Computed values

We ran GGA-PBEsol on monoclinic GeSi₅ (Pm) (+2.4% shear strain between [010] and [001]) (remark: doubtful: the gap is so narrow that the bands may be inverted) and found that its mean electron effective mass is 0.33 m_e.

When Ga3ScAl2N6 (P31m) (+1% biaxial strain in the (0001) plane) is calculated with SCAN, the mean electron effective mass is 0.23 m_e.